Crystal  Symmetry  System  Functional  Remark  Result
TlGeVCl<sub>6</sub>  P312  neutral O interstitial, 27-atom supercell  r²SCANh  -  theoretical gap between filled and empty levels 0.960 eV; net spin moment of the cell 4 μB; largest spin moment on one atom 1.732 μB
WSTe  -  substitutional Mo impurity at the W site (6-fold site) in a sheet, 1 in every 12 substituted  HSE06  -  theoretical widest gap near the Fermi level 1.702 eV; theoretical gap between filled and empty levels 1.702 eV
SrLaAsSe  R3m  substitutional Bi impurity at the Se site, 1 in every 7 substituted  r²SCAN0  -  largest spin moment on one atom 0.304 μB
Zr<sub>4</sub>N<sub>4</sub>TeSe  C2/m  -  PBEsol  -  energy of formation -1.7 eV/atom
Ti4MnRh3  P4/mmm  -  r2SCAN  doubtful: the cells may differ in a second way, such as a distortion that only some of them made, so their differences needn't come from the stated change  density of states within about 0.4 eV of the Fermi level 0.819 states/eV per atom
Nb<sub>3</sub>Si<sub>2</sub>  P4/mbm  substitutional Pt impurity at the Si site, 1 in every 12 substituted  vdW-DF-cx  -  density of states within about 0.4 eV of the Fermi level 0.527 states/eV per atom
YScSi<sub>3</sub>Ge<sub>3</sub>  C2/m  -  AM05  -  theoretical band gap 0.0 eV
spinel ZnGa2O4  Fd-3m  Rh substituting for Zn, 1 in 4  TASK  -  net spin moment of the cell 3.001 μB; largest spin moment on one atom 2.272 μB
Hf<sub>4</sub>C<sub>2</sub>SbAs  P-6m2  substitutional Nb impurity at the Hf site (site 1 of 2), 1 in every 16 substituted  rev-vdW-DF2  doubtful: it includes the strain energy of another functional's geometry  substitution energy 0.6 eV
Ga4Al4Te3Se5  P3m1  As substituting for Te (site 1 of 3), 1 in 9  rVV10  doubtful  net spin moment of the cell 0.332 μB; largest spin moment on one atom 0.040 μB
Sr<sub>2</sub>PdNi<sub>3</sub>As<sub>4</sub>  P-4m2  neutral As interstitial, 30-atom supercell  BEEF-vdW  -  density of states within about 0.4 eV of the Fermi level 0.470 states/eV per atom
Sr3Sn2O7  Cmcm  Cu substituting for Sn, 1 in 4  r2SCAN  -  net spin moment of the cell 1 μB; largest spin moment on one atom 0.520 μB
Y<sub>4</sub>AlS<sub>3</sub>  Cmmm  -  r²SCAN+SOC  -  density of states within about 0.4 eV of the Fermi level 0.341 states/eV per atom
ZrCoC  P-62m  (10-10) surface, 5.1 Å film  HSE12s  -  theoretical band gap 0.0 eV
A-type yttria  P-3m1  substitutional Er impurity at the Y site, 1 in every 12 substituted  PBEsol  -  net spin moment of the cell 3 μB; largest spin moment on one atom 2.872 μB
Y<sub>5</sub>Ni<sub>2</sub>As  Fmmm  neutral Ni vacancy defect, 32-atom supercell, referenced to the pure elements  PET-OMat-S (machine-learned potential)  -  defect formation energy 1.5 eV